Ti3SbTe6 [R-3]
functional: r2SCAN+rVV10
remark: doubtful: it includes the strain energy of another functional's geometry
formation energy: -0.59 eV/atom